Simulation summary

Crystal, Space group, Case, Method, Remark, Fermi-contact hyperfine coupling a for silicon-29 [MHz], A_dip(²⁹Si) (A∥ = A_iso + 2A_dip) [MHz]
4H-SiC, P63mc, "Si self-interstitial (Si_i), 4H polytype, charge -1, spin 1/2, about C1 symmetry, nucleus: Si with 4 C at 1.83 to 1.90 Å, 2.76 Å from the atom with the most spin", DD-PBE0 on HSE06 geometries, this charge is never the stable one; the isotropic part lacks core polarization, -21.3, -1.47
Si-I, -, "C–Sb complex (C_i–Sb_Si), charge 0, spin 1/2, about Cs symmetry, nucleus: Si with 3 Si at 2.35 to 2.37 Å and 1 Sb at 2.66 Å, 5.86 Å from the atom with the most spin", DD-PBE0 on HSE06 geometries, the isotropic part lacks core polarization, -86.3, -10.2
alpha-quartz SiO2, P3221, "N–B complex (NO–BSi), charge 0, spin 1, about C1 symmetry, nucleus: Si with 3 O at 1.59 to 1.60 Å and 1 N at 1.78 Å, 1.78 Å from the atom with the most spin", r2SCAN on HSE06 geometries, "the ground state is unsure; HSE06, which gave the structure, may spread the hole too far; the isotropic part lacks core polarization", 28.6, -0.70
β-Si3N4, -, "O–C complex (O_i–C_N), charge 0, spin 1/2, on the N site with 3 Si at a mean 1.74 Å, about Cs symmetry, nucleus: Si with 3 N at 1.71 to 1.74 Å and 1 C at 1.85 Å, 2.4 Å from the atom with the most spin", PBEsol on HSE06 geometries, the isotropic part lacks core polarization, 6.25, 0.67